At the rev-vdW-DF2 level, the band of the Ru-F stretch of F bonded to Ru and W (mixed with the Ru-W stretch of W bonded to four F and three Ru; one mode per cell) at the reacting site before the step WF4* → WF3* + F* (earlier: WF6 dissociates at its bond to F, then the fragment gives F to the face) on pristine Ru(0001) slab (1.0 nm² cell) shows a mean bond length ⟨r⟩ of the stretching bonds of 2.253 Å.